crystal, case, method, remark, core-level Si 2p3/2 binding-energy shift (relative to Si bonded to 3 O and C in gaseous Si(nPr)(OMe)3) [eV], initial-state part of the Si 2p3/2 shift (relative to Si bonded to 3 O and C in gaseous Si(nPr)(OMe)3) [eV], final-state (screening) part of the Si 2p3/2 shift (relative to Si bonded to 3 O and C in gaseous Si(nPr)(OMe)3) [eV]
α-cristobalite SiO2(101) with 4.9 single silanols per nm², "Si atom (in C2H7O3Si; bonded to 3 O, and to O of the surface) of the adsorbed product of the step O-Si(nPr)(OMe)2* + H2O → O-Si(OH)(OMe)2* + C3H8 (earlier: Si(nPr)(OMe)3 binds at O-H and loses OMe as MeOH), coverage 0.61 per nm²", r2SCAN ΔSCF on r2SCAN+rVV10 geometries, not checked against measurements; the product may have lower forms, 1.23, 1.55, -0.32